crystal, symmetry, system, functional, remark, result
Li4WO5, I4, -, SevenNet-l3i5 (machine-learned potential), -, Hill shear modulus 49.66 GPa; aggregate Young's modulus Y (VRH) 119.7 GPa; stiffness matrix element C11 92.72 GPa; stiffness matrix element C12 30.11 GPa; stiffness matrix element C13 62.77 GPa; stiffness matrix element C33 166.9 GPa
HgMg2Te3, Imm2, -, PET-OMAD-S (machine-learned potential), -, Hill shear modulus 8.45 GPa; aggregate Young's modulus Y (VRH) 23.60 GPa; ν (Hill average) 0.397; polycrystalline P-wave velocity 3.090 km s⁻¹; transverse acoustic velocity vT in polycrystalline form 1.276 km s⁻¹; elastic-constant Debye temperature TD 133.1 K
MgTaCo6, P4/mmm, -, EAM (force field), -, Hill shear modulus 60.63 GPa; aggregate Young's modulus Y (VRH) 162.9 GPa; stiffness matrix element C11 219.0 GPa; stiffness matrix element C12 159.2 GPa; stiffness matrix element C13 147.9 GPa; stiffness matrix element C33 212.3 GPa
Sr2LuInTe4, Imma, C2/m order with 62% unlike pairs, PET-OMat-S (machine-learned potential), -, Hill shear modulus 17.65 GPa; aggregate Young's modulus Y (VRH) 45.00 GPa; ω_max(Γ) of the simulation cell 148.4 1/cm; energy measured from that of the P2/m ordering with an unlike-pair fraction of 46% 1.339 meV/atom; ν (Hill average) 0.275; polycrystalline P-wave velocity 3.124 km s⁻¹
In6Ga2N, Fm-3m, -, MACE-MPA-0 (machine-learned potential), doubtful: the cell is unstable against strain in DFT, Hill shear modulus 2.63 GPa; aggregate Young's modulus Y (VRH) 7.70 GPa; stiffness matrix element C11 39.77 GPa; stiffness matrix element C12 38.76 GPa; stiffness matrix element C44 6.52 GPa; ν (Hill average) 0.467
GeSc2Te4, I-4, -, PET-MAD-S 1.6 (machine-learned potential), -, Hill shear modulus 5.06 GPa; aggregate Young's modulus Y (VRH) 13.96 GPa; stiffness matrix element C11 25.26 GPa; stiffness matrix element C12 17.37 GPa; stiffness matrix element C13 16.50 GPa; stiffness matrix element C33 24.15 GPa
Ga4As3Sb, P-4m2, -, GGA-PBEsol, -, Hill shear modulus 36.87 GPa; aggregate Young's modulus Y (VRH) 92.76 GPa; stiffness matrix element C11 119.0 GPa; stiffness matrix element C12 27.43 GPa; stiffness matrix element C13 46.33 GPa; stiffness matrix element C33 97.01 GPa
CdZn5S4Te2, R3, -, PET-OMat-S (machine-learned potential), -, Hill shear modulus 23.93 GPa; aggregate Young's modulus Y (VRH) 62.78 GPa; stiffness matrix element C11 91.04 GPa; stiffness matrix element C12 42.40 GPa; stiffness matrix element C13 32.15 GPa; stiffness matrix element C33 104.6 GPa
HfP2O6F2, P-3m1, -, SevenNet-l3i5+D3(BJ) (machine-learned potential), -, Hill shear modulus 28.43 GPa; aggregate Young's modulus Y (VRH) 67.74 GPa; ν (Hill average) 0.192
CaBiPO6, P312, -, SevenNet-0 (machine-learned potential), -, Hill shear modulus 44.77 GPa; aggregate Young's modulus Y (VRH) 117.9 GPa; stiffness matrix element C11 220.2 GPa; stiffness matrix element C12 128.0 GPa; stiffness matrix element C13 51.30 GPa; stiffness matrix element C33 132.2 GPa
La2Ru2PbSi, P4mm, -, PET-OMat-S (machine-learned potential), -, Hill shear modulus 24.26 GPa; aggregate Young's modulus Y (VRH) 63.43 GPa; stiffness matrix element C11 129.9 GPa; stiffness matrix element C12 57.01 GPa; stiffness matrix element C13 25.65 GPa; stiffness matrix element C33 63.31 GPa
ThSF2, Pmmn, -, SevenNet-l3i5 (machine-learned potential), -, Hill shear modulus 39.43 GPa; aggregate Young's modulus Y (VRH) 106.6 GPa; ν (Hill average) 0.351; polycrystalline P-wave velocity 4.744 km s⁻¹; transverse acoustic velocity vT in polycrystalline form 2.272 km s⁻¹; elastic-constant Debye temperature TD 299.3 K